When Ga3Se4 [P-43m] is calculated with r²SCAN+rVV10, the formation enthalpy is -0.55 eV per atom.